DFT results

compound  space group  system  method  result
rhombohedral BiSbSTe2  #160  -  PBE+D3(BJ)  calculated band gap 0.18 eV
BiSb3Te6  -  sheet, ε_biax = +2% in plane  RPBE+D3  hole mass (harmonic mean over directions) 0.564 m_e
hexagonal ordered In0.75Ga0.25N  #186  (10-10) plane strained biaxially by +2%  MACE-MPA-0 (machine-learned potential)  volume 15.3 Å³/atom
CsTlBr3  Pm-3m  +1.5% uniaxial strain along [110]  PBE+D4  volume 39.8 Å³/atom